First-principles data

amorphous InGaZnO4 of low density (5.24 g/cm³), In atom (bonded to 5 O at 2.06 to 2.26 Å), defect-free, quenched sample 1 | LAK on r2SCAN geometries (remark: such values missed their lab check, which had only other elements; a learned potential made the glass) | C_Q (e²qQ/h) of ¹¹⁵In 256 MHz